We ran HISS+SOC on KNa4I5 in Immm and found that its theoretical E_gap is 4.62 eV.
We ran HSE06 hybrid DFT on Co3 Cu1 Nb2 in R3̄m (+2% biaxial strain in the (10-10) plane, other dimensions held) and found that its theoretical E_gap is 0.00 eV.
We ran HSE06 hybrid DFT on Co5 Ir1 Ti6 in Immm (+2% uniaxial strain along [010], other dimensions held) and found that its theoretical E_gap is 0.00 eV.
When Ge1 O8 Ti2 Zr1 in P422 (on the lattice of HfZrTi2O8) is calculated with HSE06 hybrid DFT, the theoretical E_gap is 1.64 eV.
We ran HSE06 hybrid DFT on Ba2 Hf1 O1 S3 in Immm (-1% biaxial strain in the (001) plane) and found that its theoretical E_gap is 2.56 eV.
When Cu2 Ga1 Ni3 in Cmmm (+1% uniaxial strain along [001]) is calculated with DFT (PBEsol), the theoretical E_gap is 0.00 eV.
We ran DFT (PBEsol) on Ca2SiSe4 in Cmmm and found that its theoretical E_gap is 0.00 eV.
We ran HISS on Cs1 Te5 U1 Zr1 in Pmma (+1.5% shear strain between [001] and [010]) and found that its theoretical E_gap is 0.00 eV.
When KNbO3 in P4mm is calculated with DFT (PBEsol), the theoretical E_gap is 1.54 eV.
When α-diniobium carbide in Pnma is calculated with GAM, the theoretical E_gap is 0.00 eV. When NbC0.5 (alloy, orthorhombic) is measured, the band gap is 0 eV (a metal, no gap).
When Cu5 Ti1 in F4̄3m is calculated with r2SCAN meta-GGA, the theoretical E_gap is 0.00 eV.
We ran HSE06+D3(BJ) on S2 Se4 Sn2 Ta1 in C2/m (+1.5% shear strain between [010] and [100]) and found that its theoretical E_gap is 0.00 eV.